compound, symmetry, theory, DOS near EF (about ±0.2 eV) [states/eV per atom]
tetragonal Hf2TiZrN4, I-4m2, RPBE, 0.369